MgCdCr₄Se₈ (F-43m) (spins ferromagnetic) was studied in DFT (PBE), where its net spin moment equals 0.86 μB/atom.